{"formula": "a free-standing (100) film of 6 cation layers cut from polar orthorhombic (Pca21) Hf0.5Zr0.5O2", "case": "polar axis c, Hf and Zr in alternate planes, 1×2 cell, bare, doped with 2 Sm for Hf and 1 O vacancy per 51 Å² cell, dopants in the middle layers", "xc": "PBEsol on r2SCAN+rVV10 geometries", "remark": "not checked against measurements; the doped film is only metastable; includes a rearrangement of a face", "Sm doping energy relative to bixbyite Sm2O3 as reactant and monoclinic HfO2 as product [eV per Sm]": 0.618}
{"formula": "the aqueous cleavage of the Si-O bond of SiF3-OSi(OH)3 (a cluster model of SiO2) by OH⁻", "case": "1 further explicit water, etchant at 1 mol/L, associative path", "xc": "ωB97M-V/SMD//B3LYP-D4", "remark": "this method missed its lab check; with so few waters the separated reactants lie too high, so the etchant seems too reactive", "electronic energy of the reactant complex relative to the isolated reactants [kJ/mol]": -103.3, "electronic energy ΔE of transition state 1 (hydrogen transfer and Si–O bond formation) referenced to the free reactants [kJ/mol]": -94.8, "electronic energy of the first intermediate (adduct) relative to the separated reactants [kJ/mol]": -185.0, "ΔE‡_elec (separated reactants → TS2, Si–O bond formation) [kJ/mol]": -144.1, "electronic energy of the second intermediate (adduct) relative to the isolated reactants [kJ/mol]": -152.4, "electronic energy change from the separated reactants to the third transition state, in which the Si–O bond is cleaved and H is transferred [kJ/mol]": -92.0}
{"formula": "C_O with added H near the a-Al2O3/a-InGaZnO4 interface", "case": "3.5 Å into the amorphous InGaZnO4 from interface 2", "xc": "DFT-HSE06", "remark": "one site in one model", "net magnetic moment (spin only) in charge state +1 [μ_B]": 0.00}
{"formula": "amorphous Ga-Zn oxide (Ga:Zn = 5:1)", "case": "Ga atom (bonded to 5 O at 1.84 to 2.03 Å), defect-free, quenched sample 5", "xc": "r2SCAN with semicore states", "remark": "such values missed their lab check; a learned potential made the glass; the sign means little, as η is near 1", "⁷¹Ga QCC (C_Q) [MHz]": -15.0}
{"formula": "hafnium zirconate", "sg": "Pc", "case": "Y dopant on a Hf site adjacent to a Ti dopant on a Hf site (Y_Hf–Ti_Hf), polar orthorhombic phase, Hf and Zr in alternate (001) planes, charge -1", "xc": "DFT-r2SCAN", "remark": "such values missed their lab check", "O 1s initial-state CLS (binding-energy scale, perfect-crystal reference) of one atom at a distance of 0.9 Å from the defect centre [eV]": 0.16, "O 1s initial-state CLS (binding-energy scale, perfect-crystal reference) of one atom at a distance of 2.2 Å from the defect centre [eV]": -0.34, "initial-state ΔEB(O 1s), defective minus perfect crystal, for a single atom 2.5 Å from the defect centre (lower signed value of 2 site types there) [eV]": -0.47, "O 1s BE shift vs. defect-free bulk in the initial-state approximation (single atom 2.5 Å from the defect centre, higher-valued of 2 environments at this distance) [eV]": 0.08, "O 1s initial-state CLS (binding-energy scale, perfect-crystal reference) of one atom at a distance of 2.6 Å from the defect centre [eV]": -0.13, "O 1s initial-state CLS (binding-energy scale, perfect-crystal reference) of one atom at a distance of 2.8 Å from the defect centre [eV]": -0.46}
{"formula": "the reaction SiH3Cl* → SiH3* + Cl* on Si-terminated tetragonal WSi2(112) precovered with 6.4 Br per nm²", "case": "1.24 nm² cell", "xc": "r2SCAN+rVV10//rev-vdW-DF2", "remark": "the same calculation in rev-vdW-DF2 missed its lab check on clean surfaces' barriers; the layer has a lower arrangement that the search missed; the surface itself rearranges; the layer rearranges into a higher form than its reference, and a lower one may exist", "ETS − E(gas-phase reactant) [eV]": 1.44}
{"formula": "acac ligand detachment from Rh(acac)3* to give Rh(acac)2* + acac* on Rh(111) with B preadsorbed at 23.5 × 10¹⁴ atoms/cm²", "case": "1.57 nm² cell, acac: acetylacetonate", "xc": "harmonic transition-state theory on r2SCAN+rVV10//rev-vdW-DF2", "remark": "the same calculation in rev-vdW-DF2 missed its lab check on clean surfaces' barriers; the layer has a lower arrangement that the search missed; the surface itself rearranges; the energy of spin polarization is rev-vdW-DF2's; the search may have missed a lower arrangement of the layer; DFT didn't follow the whole path; the slab's lower magnetic state isn't used; may be too fast, as any rise to the separated fragments isn't counted", "log10 of the reactive sticking coefficient at 300 °C": -2.7}
{"formula": "AlPt", "sg": "P2_13", "case": "isolated 1.22 nm thick (100) slab, 10 atomic layers, both faces Al/Pt-terminated and cut 0.92 Å above the next Al/Pt layer, with 4.2 O atoms/nm² adsorbed in an ordered layer on the top face", "xc": "PBEsol on rescaled r2SCAN geometries", "remark": "this method missed its lab check on elements' work functions", "mean work function φ (upper and lower surfaces) [eV]": 4.91}
{"formula": "S on the Cu site at the (112)[1-10] symmetric tilt grain boundary of θ-CuAl2", "case": "1.21 solute atoms per nm²", "xc": "LAK + Landauer transport", "remark": "the same calculation in r2SCAN missed its lab check on pure metals' clean boundaries; may include another fault beside the boundary; a lower structure may exist; may not be converged", "increase in resistance-area product over the clean boundary [fΩ m²]": 0.231, "AR [fΩ m²]": 0.843, "mean electron reflectance [%]": 45.1, "G/A (Landauer) [×10¹⁵ S/m²]": 0.5349}
{"formula": "AlSb", "sg": "F-43m", "case": "Mo on Al's site, charge +1, 2 unpaired electrons, no free-carrier scattering, 1e20 defects/cm³", "xc": "PBEsol (partly with r2SCAN force constants) + T-matrix and Boltzmann transport", "remark": "the same calculation in r2SCAN missed its lab check on dopants that give free carriers; leaves out scattering by the defect's spin or reorientation", "average phonon-defect scattering rate at 0.5 THz due to the mass difference only [ns⁻¹]": 0.029, "average phonon-defect scattering rate at 1 THz due to the mass difference only [ns⁻¹]": 0.86, "average phonon-defect scattering rate at 1.5 THz due to the mass difference only [ns⁻¹]": 18, "average phonon-defect scattering rate at 2 THz due to the mass difference only [ns⁻¹]": 15, "average phonon-defect scattering rate at 3 THz due to the mass difference only [ns⁻¹]": 3.8}
{"formula": "the product complex of the gas-phase protolysis Ni(CH2CHCH2)Cp + PH3 → Ni(PH2)Cp + CH3CHCH2", "case": "singlet", "xc": "ωB97X-D3(BJ)", "scissile Ni–C bond distance [angstrom]": 2.00, "bond order (Mayer) of the Ni–C bond broken on going from reactants to products": 1.27, "scissile H–P bond distance [angstrom]": 4.97, "bond order (Mayer) of the H–P bond broken on going from reactants to products": 0.00, "Ni-P internuclear distance for the bond formed in going from reactants to products [angstrom]": 2.20, "Ni-P MBO (bond formed on reaction)": 0.96}
{"formula": "zinc monosulfide", "sg": "P6_3mc", "case": "cleavage along the (0001) plane, wurtzite structure, cut between atomic planes 2.34 Å apart, with Zn outermost on one side and S on the other", "xc": "DFT-r2SCAN", "cleavage stress σ at an opening of 1.05 Å (unrelaxed) [GPa]": 14.9, "cleavage stress σ at an opening of 1.4 Å (unrelaxed) [GPa]": 12.0, "cleavage stress σ at an opening of 1.9 Å (unrelaxed) [GPa]": 7.25, "cleavage stress σ at an opening of 2.6 Å (unrelaxed) [GPa]": 3.39, "cleavage stress σ at an opening of 3.6 Å (unrelaxed) [GPa]": 1.20}